* reaction ScCp2Cl* → ScCp2* + Cl* on Al/Sc-terminated Al3Sc(111) precovered with 6.9 Cl per nm², 2.03 nm² cell: harmonic transition-state theory on RPBE//rev-vdW-DF2 (remark: the barrier may be too high, as the path starts above the reactants' lowest state; any barrier to entering the layer is left out; may be too fast, as any rise to the separated fragments isn't counted) log10 of the reaction probability per collision from the gas (300 °C, if the layer doesn't block it) -24.4
* hydroxylated monoclinic HfO2(001), with 7.6 bridging OH per nm², Cl atom (bonded to Al, and to Hf of the surface) of intact adsorbed AlCl3, coverage 0.95 per nm²: r2SCAN ΔSCF on r2SCAN+rVV10 geometries (remark: not checked against measurements; at best metastable, as a reacted form is lower) core-level Cl 2p3/2 binding-energy shift (relative to Cl bonded to Al in gaseous AlCl3) -2.00 eV, initial-state part of the Cl 2p3/2 shift (relative to Cl bonded to Al in gaseous AlCl3) -0.62 eV, final-state (screening) part of the Cl 2p3/2 shift (relative to Cl bonded to Al in gaseous AlCl3) -1.38 eV
* cobalt monosilicide in P2₁3, no. 198, N bound to the Co vacancy, N next to 3 Si and 1 Co, including the vacancy's formation, N taken from N2 gas, removed Co referred to the pure element: PBEsol on rescaled r2SCAN geometries (remark: not checked against measurements) solution energy (without zero-point energy) 3.51 eV, solution energy (with zero-point energy from r2SCAN) 3.54 eV
* the aqueous cleavage of the Ge-O bond of Ge(OH)F2-OSiH3 (a cluster model of SiGe's oxide) by H3PO4, 3 further explicit waters, etchant at 1 mol/L, associative path: LC-ωPBE-D3(BJ)/SMD//B3LYP-D4 (remark: this method missed its lab check; in ωB97M-V/SMD it lies below a neighboring minimum, so is no barrier from that side) Gibbs energy of the third transition state relative to the separated reactants (H transfer, 25 °C) -10.8 kJ/mol, Gibbs energy of the fourth transition state relative to the separated reactants (H transfer, 25 °C) 3.6 kJ/mol
* a-Si₃N₄ with 4.3 NH₂ sites and 4.3 NH sites per nm² of surface, C atom (in a molecule with no bond to the surface; bonded to H and 2 C; one of 5 alike) of intact adsorbed aniline, coverage 0.86 per nm²: HSE06 ΔSCF on r2SCAN+rVV10 geometries (remark: its lab check passed, but had no case like this; one small patch, and a learned potential made the glass; the surface is metastable, as it has a lower form) core-level C 1s binding energy (from the vacuum level of the adsorbate-free surface, calibrated to one measured line) 288.65 eV
* normal As–As bond plus 2 extra F atoms near the interface of Al₂O₃ with As-terminated In₀.₅Ga₀.₅As(001), 1.2 Å into the In0.5Ga0.5As from interface 2, the lower As-terminated (001) face of In0.5Ga0.5As against Al2O3: HSE06 (remark: one site in one model) net spin moment (charge state 0) 0.00 μB
* 4H-silicon carbide in P6₃mc, no. 186, rhodium interstitial defect (Rhᵢ), 4H polytype, charge +1, spin 1, about C3v symmetry, nucleus: Si with 4 C at 1.86 to 1.95 Å and 1 Rh at 2.57 Å, 2.57 Å from the atom with the most spin, mean of 3 alike: DD-PBE0 on HSE06 geometries (remark: the ground state is unsure; the isotropic part lacks core polarization) isotropic ²⁹Si hyperfine coupling a -12.3 MHz, axial ²⁹Si hyperfine coupling b (A∥ = a + 2b) 0.79 MHz
* gas-phase dissociative electron attachment e⁻ + HfCl4(NCMe) → HfCl3(NCMe) + Cl⁻, NCMe: acetonitrile: PBE0-D3(BJ)//ωB97X-D3(BJ) (remark: not checked against measurements) thermochemical threshold energy at 0 K 0.87 eV